Calculated properties

| crystal | symmetry | system | functional | remark | surface energy [J/m²] |
|---|---|---|---|---|---|
| Nb3Mn3ZnSi2 | P-6 | (10-11) surface | DFT (r2SCAN) | - | 2.44 |
| tetragonal HgBeSe2 | #122 | (001) facet | r2SCAN+rVV10 | - | 0.57 |
| tetragonal Ni5Pt7 | #123 | (112) facet | DFT (r2SCAN) | - | 1.90 |
| cubic V2MnCo3Si2 | #224 | (110) facet | DFT (r2SCAN) | - | 2.36 |
| tetragonal Ba4MgAgSi2 | #140 | (211) facet | DFT (r2SCAN) | - | 0.31 |
| rhombohedral Mn3WO6 | #146 | (0001) facet | r2SCAN+U | - | 0.84 |
| orthorhombic LuTcN3 | #62 | (010) facet | DFT (r2SCAN) | perhaps lowered by a distortion | 1.13 |
| TiTaCo6 | Fm-3m | (331) surface | DFT (r2SCAN) | - | 2.76 |
| triclinic K14(Se3)(PO4)4 | #1 | (10-1) facet | DFT (r2SCAN) | - | 0.25 |
| MgB2C2 | Cmce | (001) surface | DFT (r2SCAN) | - | 1.65 |
| tetragonal CdIn2SnBi4 | #121 | (112) facet | r2SCAN+rVV10 | - | 0.52 |
| tetragonal Sc2RhIr11Sn2B2 | #123 | (001) facet | DFT (r2SCAN) | - | 1.92 |
| SrSnSe2 | P4/mmm | (210) surface | r2SCAN+rVV10 | - | 0.49 |
| Hf2Mn3Al | R-3m | (0001) surface | DFT (r2SCAN) | - | 2.39 |
| Zr2Re3Zn | R-3m | (01-15) surface | DFT (r2SCAN) | - | 2.63 |
| monoclinic Hf3Pd4P4 | #6 | (100) facet | DFT (r2SCAN) | - | 1.54 |